DFT results

transition-state theory on r²SCAN+rVV10 (no better than guessing on published processes) gives the initial uptake of tricarbonyl(trimethylenemethane)ruthenium with no inhibitor on bare NiAl(110) versus amorphous SiO2 with 4.1 OH per nm² (precursor at 10 Pa) (remark: this method missed its lab check on sticking probabilities; first steps on ideal surfaces, not a film's selectivity; one patch of a glass that a learned potential made; the limits are for a further step that takes 1 s or no time; the reference surface relaxed to a lower form; the slab has a lower form; this approach missed its lab check on selectivity; uptake on NiAl(110) may be too high) a lower limit of log10 of the uptake rate on NiAl(110) over that on SiO2 (250 °C) of 7.3, a lower limit of log10 of the uptake rate on NiAl(110) over that on SiO2 (350 °C) of 7.0, a upper limit of log10 of the uptake rate on NiAl(110) over that on SiO2 (250 °C) of 8.8 and a upper limit of log10 of the uptake rate on NiAl(110) over that on SiO2 (350 °C) of 10.3.